| formula | symmetry | system | theory | remark | result |
|---|---|---|---|---|---|
| intermetallic CoIn | Pm3̄m | - | HSE06 | doubtful | bulk elastic modulus 51 GPa |
| LiRhSe2 | P-3m1 | - | r2SCAN+rVV10 | - | computed band-gap energy 0.72 eV |
| orthorhombic Ti₃Sn | - | - | OFR2 | - | density of states within about 0.2 eV of the Fermi energy 0.958 states/eV per atom |
| tin scandium selenide SnSc₂Se₄ | R3̄m | - | PET-OMat-S (machine-learned potential) | doubtful: it includes the strain energy of another functional's geometry | enthalpy of formation -1.27 eV/atom |
| calcium hafnium nitride CaHfN₂ | Imma | ordered P1̄ structure | LDA | doubtful: it includes the strain energy of another functional's geometry | enthalpy of formation -2.11 eV/atom |
| Sn₅Ge₁₀Pb | P3m1 | (0001) biaxial strain, ε = -1% | PET-OMat-S (machine-learned potential) | - | V/N 28.6 Å³/atom |
| PbHg₂SeTe₂ | P3m1 | - | MS2 | doubtful: it includes the strain energy of another functional's geometry | enthalpy of formation -0.13 eV/atom |
| Pd3Au3In2 | Pmmm | -0.5% uniaxial strain along [001] | r²SCAN | - | V/N 17.1 Å³/atom |
| C₄H₇N₃Se₂ | P2₁/c | - | rMS-RPBEl | doubtful: it includes the strain energy of another functional's geometry | enthalpy of formation 0.10 eV/atom |
| lithium yttrium bromide LiYBr₄ | P2/m | - | r2SCAN+D3(BJ) | - | V/N 29.1 Å³/atom |
| Mg₂Pb₂SSe₃ | P3m1 | - | PBEsol | - | computed lowest direct bandgap 1.723 eV |
| intermetallic FePtPd₃Cu₃ | Pmm2 | - | PBEsol+DMFT | - | largest long-lived d-shell local moment in the paramagnetic state 2.866 μB; highest instantaneous on-site magnetic moment of the d electrons 2.979 μB |
| ruthenium platinum nickel silicide RuPtNi₄Si₆ | Pmm2 | - | WC | - | V/N 12.2 Å³/atom |
| LaAlSiO | P6₃mc | at 7.5 GPa | PBEsol | - | electron effective mass 0.28 m0 |
| intermetallic PdCuSn₄ | P4/mmm | - | PET-OMAD-S (machine-learned potential) | - | softest optical mode frequency at q = 0 (negative if unstable) 66.20 1/cm |
| Ta4Ru3 | P6/mmm | - | AM05 | - | density of states within about 0.2 eV of the Fermi energy 1.462 states/eV per atom |
| intermetallic ZrTi₄Co | P4/mmm | - | HSE06 | - | V/N 17.0 Å³/atom |
| LaYSbAs | R3m | - | PBEsol | - | bulk elastic modulus 68 GPa |
| Si₇C | Pm | (100) biaxial strain, ε = +1% | GFN1-xTB (tight binding) | - | strain energy 2.184 meV/atom; ⟨σ∥⟩ (tension positive) 1.812 GPa |
| intermetallic Ru₆Al₅Sn | Cmmm | - | r²SCAN | - | density of states within about 0.4 eV of the Fermi energy 0.668 states/eV per atom |
| Ta6W5Mo | Immm | - | HSE06 | - | enthalpy of formation -0.11 eV/atom |
| barium zirconium titanium oxide Ba₃ZrTi₂O₉ | Pmm2 | at 6 GPa | r²SCAN | - | V/N 13.2 Å³/atom |
| C10H24Cu2N4O8 | P-1 | at 0.5 GPa | r2SCAN+D3(BJ) | not the ground state | largest on-site spin moment 0.639 μB |
| C₄N₅S₃ | P1̄ | at 4.5 GPa | HSE06+D3(BJ) | - | density of states within about 0.4 eV of the Fermi energy 0.113 states/eV per atom |
| SrPbHfNbO₆ | P4/nmm | - | r²SCAN | - | V/N 13.6 Å³/atom |
| calcium iron iridium germanide CaFeIrGe₂ | I4̄m2 | - | LDA | - | enthalpy of formation -0.56 eV/atom |
| Pb2ZrSnO6 | P4mm | - | HSEsol | - | computed lowest direct bandgap 3.662 eV |
| Nb₂CSe₂ | R3̄m | (0001) biaxial strain, ε = -2% | r2SCAN+D3(BJ) | - | strain energy 13.33 meV/atom; ⟨σ∥⟩ (tension positive) -6.257 GPa |
| intermetallic Ta₃Zr₂Fe₂ | C2/m | (001) biaxial strain, ε = -2.4% | r²SCAN | - | density of states within about 0.2 eV of the Fermi energy 0.724 states/eV per atom; strain energy 13.62 meV/atom; ⟨σ∥⟩ (tension positive) -5.559 GPa |
| Pb₄SbBr₅ | C2/m | - | HSE06 | - | computed band-gap energy 1.50 eV |
| Si₂HCl₅ | P2₁/c | at 1 GPa | HSE06+D3(BJ) | - | computed lowest direct bandgap 5.965 eV; harmonic mean of the directional hole effective masses 2.436 m0 |
| barium bismuth sulfide BaBi₂S₆ | P3̄1m | - | TASK | - | computed band-gap energy 0.60 eV |